Computed values

hybrid DFT (HSE06) gives AsI$_3$ (space group R$\bar{3}$) a computed band-gap energy of 3.14 eV. As measured, it has a band gap of 2.54 eV (single crystal, linear extrapolation to 0 K).

B3LYP gives NH$_6$AsO$_4$ (space group I$\bar{4}$2d) a computed band-gap energy of 6.36 eV.